When a sheet of GaTe (+1% biaxial strain in its plane) is calculated with PBEsol, the strain energy Es is 1.387 meV/atom and the average in-plane stress (tensile positive) is 0.728 N/m.